Task: estimate the PBEsol result for the (110) surface plane of lithium metasilicate (Li2SiO3) [Cmc2_1, No. 36] (9.3 Å thick film).
Answer: electron affinity χ 1.5 eV

In experiments on CdSe (wurtzite, P63mc), the electron affinity is 4.95 eV (300 K).
Task: estimate the PBE result for the (110) surface plane of cadmium selenide (CdSe) [Fm-3m, No. 225] (8.0 Å thick film).
Answer: electron affinity χ 4.9 eV

Q: What does r²SCAN give for the (10-11) surface plane of hexagonal diamond (carbon) (H-terminated 4.8 Å slab)?
A: The electron affinity χ is 0.5 eV.

Task: estimate the PBEsol result for α-germanium(001) (H-terminated 8.5 Å slab).
Answer: electron affinity χ 3.6 eV

Q: What does rSCAN give for cotunnite-type strontium hydride(001) (7.2 Å thick film)?
A: The electron affinity χ is 1.2 eV.

Task: estimate the HSE06@PBE result for the (010) surface plane of HZO (HfZrO4) [Pmmn, No. 59] (3.6 Å thick film).
Answer: electron affinity χ 1.9 eV

Q: What does HSE06@PBE give for a (10-10)-cut slab of Sr2MgH6 (~9 Å thick, indexed on the ordered crystal's axes, outermost H replaced by I)?
A: The electron affinity χ is 2.7 eV.

Task: estimate the PBEsol result for the (100) surface plane of argutite (germanium dioxide) (6.6 Å thick film).
Answer: electron affinity χ 6.1 eV